Computed values

Formula	Theory	Remark	Valence offset (film less substrate) [eV]	Conduction offset (film less substrate) [eV]
barium oxide (100) on a zinc telluride (100) substrate	r2SCAN+rVV10 with HSE06 band edges	-	-1.56	-0.370
trigonal silicon nitride (10-10) on an aluminum nitride (11-20) substrate	r2SCAN+rVV10 with HSE06 band edges	-	0.705	1.20
praseodymium scandate (100) on a gallium phosphide (110) substrate	r2SCAN+rVV10 with HSE06 band edges	4f levels left out	-2.73	1.12
BiCuS2(001) on a tetragonal barium titanate (100) substrate	r2SCAN+rVV10 with HSE06 band edges	-	-0.0396	-2.12
Fm-3m Rb2Te(110) on Pm-3m BaSnO3(100), fit 2	r2SCAN+rVV10 with HSE06 band edges	-	1.80	1.74
cobalt sulfarsenide (010) on a strontium tungstate (001) substrate	r2SCAN+rVV10 with HSE06 band edges	-	3.10	-1.07
Pnma LaFeO3(110) on P63mc BeO(0001)B, fit 2	r2SCAN+rVV10 with HSE06 band edges	-	0.901	-5.04
SiGe(110) on a CaTa4O11(11-20) substrate	r2SCAN+rVV10 with HSE06 band edges	-	3.40	-0.545